* one Ir atom on a free-standing 1H-MoSe<sub>2</sub> sheet with a MoSe3 vacancy complex cut from the top side, three Se neighbours of the missing Mo being absent, at the site where it settles coming from above: r2SCAN+rVV10 (remark: this method missed its lab check) height above the sheet's mid-plane -0.02 Å
* gaseous ReO2(NH2), name: amidodioxorhenium: PBE0-D3(BJ)//ωB97X-D3(BJ) (remark: not checked against measurements) vertical ionization energy 9.00 eV, adiabatic ionization energy 8.88 eV, vertical electron affinity 0.83 eV, adiabatic electron affinity 1.54 eV, anion vertical detachment energy 2.26 eV
* Rh3Te4 (space group C2/m), r2SCAN structure, axes b < c < a: LAK product ρλ of resistivity and mean free path (constant mean free path, from the conductivity's mean over directions) 21.4 ×10⁻¹⁶ Ω m²
* a free-standing (100) film of 6 cation layers cut from brookite (Pbca) TiO2, indexed on a 9.2 × 5.4 × 5.1 Å cell, with 1 × (O replaced by NH) on each face per 28 Å² cell: LDA on r2SCAN+rVV10 geometries (remark: not checked against measurements; sensitive to the arrangement of H) magnitude of the difference between its faces' vacuum levels 0.01 eV
* reaction COH* → OH* + C* on N-terminated ε-TaN(10-11): harmonic transition-state theory on RPBE//rev-vdW-DF2 log10 of the forward rate constant in s⁻¹ (200 °C) 5.0, log10 of the forward rate constant in s⁻¹ (300 °C) 6.4, log10 of the forward rate constant in s⁻¹ (400 °C) 7.4, log10 of the backward rate constant in s⁻¹ (300 °C, per site at unit coverages) -3.3
* wurtzite AlN with Be on 16.7% of the cation sites and Zr on 16.7% of the cation sites, stress-free, one quasi-random Al32Be8Zr8N48 cell: PBEsol static permittivity perpendicular to c (at fixed strain) 11.22, static permittivity along c (at fixed strain) 17.57
* polar o-HfO<sub>2</sub> with 37.5% of the cations replaced by Ce, σ = 0, Hf<sub>20</sub>Ce<sub>12</sub>O<sub>64</sub> SQS (one configuration), homogeneous P reversal through P4_2/nmc: r2SCAN+rVV10 (remark: this method missed its lab check; the polar phase is strongly distorted; real films switch at far lower fields) intrinsic coercive field from the path's steepest slope (forward) 2.4 MV/cm, intrinsic coercive field from the path's steepest slope (backward) 3.1 MV/cm
* aqueous Ge(OH)<sub>3</sub>-OGe(OH)<sub>3</sub> + F⁻ reaction (Ge–O cleavage, GeO<sub>2</sub> cluster model), 3 additional explicit water molecules, 1 M etchant, associative mechanism: ωB97M-V/SMD//B3LYP-D4 (remark: this method missed its lab check) Gibbs energy of the reactant complex relative to the separated reactants (25 °C) 1.6 kJ/mol, Gibbs energy of the first transition state relative to the separated reactants (Ge-F forms, 25 °C) 12.9 kJ/mol, Gibbs energy of the intermediate relative to the separated reactants (adduct, 25 °C) -9.7 kJ/mol, Gibbs energy of the second transition state relative to the separated reactants (Ge-O breaks, 25 °C) 50.2 kJ/mol, Gibbs energy of the product complex relative to the separated reactants (25 °C) -1.2 kJ/mol
* Nb-doped InGaZnO<sub>4</sub> (R3m, 11.1% of Ga sites substituted, 1.4×10²¹ cm⁻³), ordered uncharged dopants of point symmetry m, crystal with separate gallium and zinc layers, r2SCAN-optimized lattice of the undoped material, spin-orbit effects ignored: HSE06 on r2SCAN geometries (remark: not checked against measurements; another form is close in energy, and other methods may prefer it) calculated mean energy of the majority-spin impurity band in the gap (above the valence band edge) 2.88 eV, calculated bottom of the majority-spin impurity band in the gap (above the valence band edge) 2.88 eV, calculated top of the majority-spin impurity band in the gap (above the valence band edge) 2.90 eV, filling of the majority-spin impurity band in the gap 100 %, share on Nb of the majority-spin impurity band in the gap 76 %, share on Nb's neighbors of the majority-spin impurity band in the gap 16 %
* ZnInGaO<sub>4</sub> (space group R3m, #160), Hf<sub>In</sub> center: r2SCAN with HSE06 band edges + a hydrogenic model with r2SCAN's band mass (remark: spin-orbit coupling matters here, and is left out; less sure for a partly filled d or f shell; the host's gap may be too narrow; this method missed its lab check) transition level above valence band (+1/0) 3.00 eV, transition level below conduction band (+1/0) 0.03 eV
* hydroxylated (001) surface of monoclinic ZrO<sub>2</sub>, bearing 7.5 bridging OH groups per square nanometre, reaction O-H* + Hf(NMe2)4 → O-Hf(NMe2)3* + HNMe2 (first ligand exchange), 1.07 nm² surface cell: r2SCAN+rVV10 (remark: not checked against measurements; crowded by its periodic images) adsorption energy before reaction (negative if bound) -2.23 eV
* TiN(111) with a complete O monolayer at the would-be N positions and 1/3 ML of H bound to O, F atom (bonded to Hf; accepting an H bond from O; one of 3 alike) of intact adsorbed HfF4, surface coverage 1.08 nm⁻²: r2SCAN ΔSCF on r2SCAN+rVV10 geometries (remark: not checked against measurements; an idealized termination) core-level F 1s binding-energy shift (relative to F bonded to Hf in gaseous HfF4, after adding the adsorbate-free surface's work function) -3.03 eV, initial-state part of the F 1s shift (relative to F bonded to Hf in gaseous HfF4, after adding the adsorbate-free surface's work function) -1.20 eV, final-state (screening) part of the F 1s shift (relative to F bonded to Hf in gaseous HfF4, after adding the adsorbate-free surface's work function) -1.83 eV